Simulation summary

According to ωB97X-D3(BJ), gaseous Ir(MeCp)(CO)2⁻ (doublet, anion of: dicarbonyl(methylcyclopentadienyl)iridium) has a Hirshfeld charge on the Ir atom of 0.00 e, a Hirshfeld charge on the methylcyclopentadienyl ligand of -0.45 e, a least positive Hirshfeld charge on one carbonyl ligand of -0.29 e, a most positive Hirshfeld charge on one carbonyl ligand of -0.27 e, a Hirshfeld spin population on the Ir atom of 0.32 and a Hirshfeld spin population on the methylcyclopentadienyl ligand of 0.24.